Calculated properties

Calculations on Zn2SnHgTe4 (I-4, no. 82) with r2SCAN meta-GGA yield a density of 5.843 g/cm³, a mean distance to the nearest neighbour of 2.736 Å, a lattice constant a of 6.584 Å, a lattice constant c of 12.60 Å and a mean distance from the Hg site to its 4 nearest neighbours of 2.882 Å.
Calculations on yttrium sulfide (P-3m1, no. 164) with HSE12 yield a calculated band gap of 2.97 eV. In the lab, Y2S3 (monoclinic, P21/m) shows a band gap of 2.58 eV.
With HSE06 hybrid DFT, we obtain for ordered RhIn0.2Al0.8 (P4/mmm, no. 123) a volume of 13.8 Å³/atom.
Calculations on hafnium monoxide (P-62m, no. 189) with DFT-LDA yield a density of states within about 0.2 eV of the Fermi level of 0.036 states/eV per atom.
With r2SCAN meta-GGA, we obtain for BeNa2GeSeS3 (P1, no. 1) a calculated band gap of 3.06 eV.
With r2SCAN meta-GGA, we obtain for AuIn2ScO6 (P-1, no. 2) a mean electronic relative permittivity of 5.363 and a long-wavelength refractive index (mean over directions) of 2.316.
With DFT (PBEsol), we obtain for TiNi2Al (I4/mmm) a volume of 12.4 Å³/atom.
Calculations on Cu3In (Pm-3m) with DFT (PBEsol) (remark: without LO-TO splitting) yield a top optical phonon of 213 cm-1.
With WC, we obtain for PtScLiSi (F-43m, no. 216) a hole mass (harmonic mean over directions) of 0.367 m_e, a shear modulus (Hill average) of 67.24 GPa, a Young's modulus (Hill average) of 172.3 GPa, an elastic constant C11 of 184.5 GPa and an elastic constant C12 of 104.8 GPa.
With TM, we obtain for NiCu3 (Cmmm) a density of states within about 0.2 eV of the Fermi level of 0.533 states/eV per atom and a mean Fermi velocity of 4.656 10⁵ m/s.
With MACE-MPA-0 (machine-learned potential), we obtain for RuMoCr2 (R-3m, no. 166) a bulk modulus of 237 GPa.
With DFT (PBEsol), we obtain for T′-phase lanthanum cuprate (+2% isotropic strain within the (001) plane) a resistivity from phonons at 300 K (in the basal plane) of 31.88 μΩ cm, an electron-phonon coupling constant λ of 0.248 and an electrons' mean free path at 300 K of 7.946 nm.
Calculations on Ag2MgGeS4 (I-4, no. 82) with SG4 (remark: doubtful: it includes the strain energy of another functional's geometry) yield an energy of formation of -0.48 eV/atom.
With r2SCAN meta-GGA, we obtain for AlNbO4 (F-43m) a volume of 23.6 Å³/atom.
Calculations on aluminum vanadate (F-43m, no. 216) with HSE06 hybrid DFT yield a lattice constant a of 7.930 Å, a density of 1.890 g/cm³ and a mean distance to the nearest neighbour of 1.698 Å.
Calculations on Ni2MgCa2 (Immm, no. 71) with DFT (PBEsol) yield a lowest optical phonon at the zone centre (negative if imaginary) of 131.5 cm⁻¹.
With sX-LDA, we obtain for lead tetrachloride (I-42m, no. 121) a calculated smallest direct gap of 2.671 eV.
With PET-OMat-S (machine-learned potential), we obtain for Pt5Mn (Cmmm, no. 65) a volume of 15.3 Å³/atom.
With PET-OMat-S (machine-learned potential), we obtain for AlIn6P4As3 (R3m, no. 160) a bulk modulus of 56 GPa.
Calculations on TaAlCa2O6 (Fm-3m, no. 225) with revTPSS yield a volume of 11.4 Å³/atom.
Calculations on strontium scandate (Ama2, no. 40) (+0.5% isotropic strain within the (010) plane) with HSE06 hybrid DFT yield a calculated smallest direct gap of 5.030 eV.
Calculations on Ni6CoSb (P-6m2) with r2SCAN meta-GGA yield a net moment of 0.57 μB/atom.
With r2SCAN meta-GGA, we obtain for Au2RbCs5Br4 (C2, no. 5) a calculated band gap of 3.54 eV.
Calculations on InAlO3 (R-3) with DFT (PBEsol) yield a long-wavelength refractive index (mean over directions) of 2.032 and a birefringence (extraordinary less ordinary index) of 0.020.